{"formula": "Tl2BaO2", "sg": "R-3m", "xc": "DFT-HSE06", "calculated min. direct gap [eV]": 2.58}
{"formula": "Sc4SbTe3", "sg": "P6_3/mmc", "xc": "r²SCAN+D4", "G [GPa]": 41, "Young's modulus (Y) [GPa]": 103}
{"formula": "CuV5O12", "sg": "C2/m", "xc": "r²SCAN+U", "maximum local moment m_max [μB]": 0.79, "saturation magnetisation μ_0M_s [T]": 0.24, "energy advantage of parallel spin alignment over the best alternative arrangement [meV per magnetic atom]": 2}
{"formula": "ScSn3", "sg": "Pm-3m", "xc": "r²SCAN, from the optical spectrum", "intraband plasma frequency [eV]": 7.30}
{"formula": "Sc4Ga2O", "sg": "I4/mmm", "xc": "DFT-r2SCAN", "calculated E_gap [eV]": 0.00}
{"formula": "ScZr7", "sg": "P-6m2", "case": "spin-orbit: if heavy", "xc": "DFT-r2SCAN", "minimum over directions of the phonon-limited resistivity ρ at 300 K (r2SCAN, with SOC correction if any) [uOhm cm]": 41.16, "resistivity along the most resistive direction divided by that along the least resistive (r²SCAN, any spin-orbit correction included)": 1.08, "electrical resistivity due to phonon scattering at 77 K in the Ziman approximation, using r2SCAN with any correction for spin-orbit interaction [uOhm cm]": 7.28, "(1/ρ)(dρ/dT) of the phonon-limited resistivity at 300 K in r2SCAN with any SOC correction [% per K]": 0.355, "r2SCAN Drude scattering time τ of electrons at 300 K, including any SOC correction [fs]": 9.8, "ħω_p (r2SCAN, incl. any SOC correction) [eV]": 3.44}
{"formula": "LiNbO2", "sg": "P63/mmc", "xc": "DFT-r2SCAN", "lattice thermal conductivity κa at 300 K from r2SCAN BTE calculations [W/(m·K)]": 27.82, "κL along b at 300 K (r2SCAN, phonon BTE) [W/(m·K)]": 27.82, "r2SCAN BTE lattice thermal conductivity along c at 300 K [W/(m·K)]": 5.34, "thermal-conductivity-weighted median phonon mean free path at 300 K from r2SCAN BTE calculations [nm]": 21.5, "isotopically pure average lattice thermal conductivity at 300 K (r2SCAN, BTE) [W/(m·K)]": 20.63, "proportion of heat-carrying phonon scattering due to four-phonon interactions in an r2SCAN BTE calculation at 300 K [%]": 15.0}
{"formula": "TaBO4", "sg": "I4_1/amd", "case": "start: r²SCAN", "xc": "G0W0@r²SCAN", "smallest direct energy gap from single-shot GW with r²SCAN orbitals and eigenvalues [eV]": 5.69, "energy difference between the lowest direct and fundamental quasiparticle gaps (G₀W₀, r²SCAN starting point) [eV]": 0.06}
{"formula": "Sr3Al2Ge2", "sg": "Immm", "case": "(001) surface", "xc": "DFT-r2SCAN", "surface energy per unit area [J/m^2]": 0.44}
{"formula": "Ho5Tl4", "sg": "P6_3/mcm", "xc": "r²SCAN+rVV10", "density ρ [g/cc]": 11.31, "energy relative to the most stable decomposition products [meV per atom]": 7, "D(EF) [per eV per atom]": 0.67}
{"formula": "CeZrSb", "sg": "I4/mmm", "xc": "DFT-r2SCAN", "density ρ [g/cc]": 7.09, "energy relative to the most stable decomposition products [meV per atom]": 48, "crystal binding energy relative to isolated atoms [eV per atom]": 4.96, "D(EF) [per eV per atom]": 0.83}
{"formula": "LiSc4Al3", "sg": "Im-3m", "xc": "DFT-r2SCAN", "magnetic moment [Bohr magnetons per atom]": 0.00}
{"formula": "Ni6ZnSb", "sg": "P-6m2", "xc": "DFT-r2SCAN", "bulk modulus B [GPa]": 188}
{"formula": "Cd2ZnS3", "sg": "Cmc2_1", "case": "temperature: 300, mass of: Zn, mass: 24.3", "xc": "Boltzmann equation in r²SCAN, with Zn's mass set to 24.3", "Tr(κph)/3 at T = 300 K from the phonon Boltzmann equation at the r2SCAN level, with one atomic species assigned a different mass [W/(m·K)]": 6.82, "maximum directional κL at 300 K from the r2SCAN phonon Boltzmann transport equation with one element's mass modified [W/(m·K)]": 7.38, "smallest principal component of the lattice thermal conductivity tensor at 300 K from the Boltzmann transport equation with r²SCAN and a modified mass for one element [W/(m·K)]": 6.27, "κL,max/κL,min at 300 K (r²SCAN, BTE, mass of one element modified)": 1.18, "isotopically pure average lattice thermal conductivity at 300 K (r2SCAN, BTE, one element's mass changed) [W/(m·K)]": 6.98, "r²SCAN BTE mode-averaged phonon linewidth normalized by frequency at 300 K with mass substitution on one element [%]": 1.48}
{"formula": "W3As2O12", "sg": "P2_1/c", "xc": "DFT-HSE06", "calculated E_gap [eV]": 4.77}
{"formula": "Sc6FeAs2", "sg": "P-62m", "case": "(10-10) surface", "xc": "r²SCAN+rVV10", "E_vac − EF [eV]": 3.23}